First-principles data

## SrLaON (Pmma)
DFT (r2SCAN) results
√⟨u_a²⟩ of Sr at 298 K: 0.080 Å
rms displacement of Sr along the b axis at 298 K: 0.087 Å
rms displacement of Sr along c at 298 K: 0.094 Å
√⟨u_a²⟩ of La at 298 K: 0.077 Å
rms displacement of La along the b axis at 298 K: 0.082 Å
rms displacement of La along c at 298 K: 0.090 Å

## NiO6SeZn2 (C2/c, no. 15)
r²SCAN+U results
√⟨u_a²⟩ of Se at 298 K: 0.062 Å
rms displacement of Se along the b axis at 298 K: 0.059 Å
rms displacement of Se along c at 298 K: 0.054 Å
√⟨u_a²⟩ of O at 298 K: 0.085 Å
rms displacement of O along the b axis at 298 K: 0.078 Å
rms displacement of O along c at 298 K: 0.073 Å

## FeNi8 intermetallic (I4/mmm, no. 139)
DFT (r2SCAN) results
rms displacement of Fe along c at 298 K: 0.063 Å
rms thermal displacement of Fe atoms normal to the c axis at 298 K: 0.064 Å
rms displacement of Ni along c at 298 K: 0.063 Å
rms thermal displacement of Ni atoms normal to the c axis at 298 K: 0.063 Å

## Mg3ZnO4 (Pmmm)
DFT (r2SCAN) results
√⟨u_a²⟩ of Mg at 298 K: 0.064 Å
rms displacement of Mg along the b axis at 298 K: 0.065 Å
rms displacement of Mg along c at 298 K: 0.065 Å
√⟨u_a²⟩ of Zn at 298 K: 0.070 Å
rms displacement of Zn along the b axis at 298 K: 0.065 Å
rms displacement of Zn along c at 298 K: 0.068 Å

## Cs3InO3 (cesium indium oxide) (P2_1/c, no. 14)
r²SCAN+rVV10 results
√⟨u_a²⟩ of O at 298 K: 0.149 Å
rms displacement of O along the b axis at 298 K: 0.159 Å
rms displacement of O along c at 298 K: 0.150 Å

## CaV2O4 (calcium vanadium oxide) (C222_1, no. 20)
r²SCAN+U results
√⟨u_a²⟩ of O at 298 K: 0.067 Å
rms displacement of O along the b axis at 298 K: 0.069 Å
rms displacement of O along c at 298 K: 0.069 Å

## CsF3OV (Pbam, no. 55)
r²SCAN+U results
√⟨u_a²⟩ of Cs at 298 K: 0.159 Å
rms displacement of Cs along the b axis at 298 K: 0.152 Å
rms displacement of Cs along c at 298 K: 0.120 Å
√⟨u_a²⟩ of V at 298 K: 0.100 Å
rms displacement of V along the b axis at 298 K: 0.115 Å
rms displacement of V along c at 298 K: 0.078 Å

## OSTh (P4/nmm, no. 129)
DFT (r2SCAN) results
rms displacement of Th along c at 298 K: 0.065 Å
rms thermal displacement of Th atoms normal to the c axis at 298 K: 0.060 Å
rms displacement of O along c at 298 K: 0.076 Å
rms thermal displacement of O atoms normal to the c axis at 298 K: 0.073 Å
rms displacement of S along c at 298 K: 0.073 Å
rms thermal displacement of S atoms normal to the c axis at 298 K: 0.079 Å

## ZrTiN (zirconium titanium nitride) (Pmmn, no. 59)
DFT (r2SCAN) results
√⟨u_a²⟩ of N at 298 K: 0.063 Å
rms displacement of N along the b axis at 298 K: 0.058 Å
rms displacement of N along c at 298 K: 0.072 Å

## Cd2Sn2As3P (C2)
r²SCAN+rVV10 results
√⟨u_a²⟩ of Cd at 298 K: 0.136 Å
rms displacement of Cd along the b axis at 298 K: 0.131 Å
rms displacement of Cd along c at 298 K: 0.133 Å
√⟨u_a²⟩ of Sn at 298 K: 0.103 Å
rms displacement of Sn along the b axis at 298 K: 0.106 Å
rms displacement of Sn along c at 298 K: 0.108 Å

## Cu2MgSnSe4 (copper magnesium tin selenide) (I-4, no. 82)
DFT (r2SCAN) results
rms displacement of Se along c at 298 K: 0.109 Å
rms thermal displacement of Se atoms normal to the c axis at 298 K: 0.107 Å

## Ho2O2Se (P-3m1, no. 164)
DFT (r2SCAN) results
rms displacement of Ho along c at 298 K: 0.063 Å
rms thermal displacement of Ho atoms normal to the c axis at 298 K: 0.063 Å
rms displacement of O along c at 298 K: 0.071 Å
rms thermal displacement of O atoms normal to the c axis at 298 K: 0.075 Å
rms displacement of Se along c at 298 K: 0.066 Å
rms thermal displacement of Se atoms normal to the c axis at 298 K: 0.073 Å

## LaSbO4 (C2/c)
DFT (r2SCAN) results
√⟨u_a²⟩ of La at 298 K: 0.066 Å
rms displacement of La along the b axis at 298 K: 0.068 Å
rms displacement of La along c at 298 K: 0.073 Å
√⟨u_a²⟩ of Sb at 298 K: 0.058 Å
rms displacement of Sb along the b axis at 298 K: 0.063 Å
rms displacement of Sb along c at 298 K: 0.052 Å

## La2ScInO6 (P21/c)
DFT (r2SCAN) results
√⟨u_a²⟩ of In at 298 K: 0.061 Å
rms displacement of In along the b axis at 298 K: 0.060 Å
rms displacement of In along c at 298 K: 0.060 Å
√⟨u_a²⟩ of O at 298 K: 0.085 Å
rms displacement of O along the b axis at 298 K: 0.087 Å
rms displacement of O along c at 298 K: 0.088 Å

## YCuS2 (yttrium copper sulfide) (P2/m, no. 10)
DFT (r2SCAN) results
√⟨u_a²⟩ of S at 298 K: 0.083 Å
rms displacement of S along the b axis at 298 K: 0.085 Å
rms displacement of S along c at 298 K: 0.088 Å

## Al2FeO8Te (Cmmm, no. 65)
r²SCAN+U results
√⟨u_a²⟩ of Fe at 298 K: 0.048 Å
rms displacement of Fe along the b axis at 298 K: 0.049 Å
rms displacement of Fe along c at 298 K: 0.042 Å
√⟨u_a²⟩ of Al at 298 K: 0.055 Å
rms displacement of Al along the b axis at 298 K: 0.063 Å
rms displacement of Al along c at 298 K: 0.051 Å